Simulation summary

Compound	Symmetry	Functional	Bulk modulus [GPa]
orthorhombic Sc3CO2	Immm	r2SCAN	182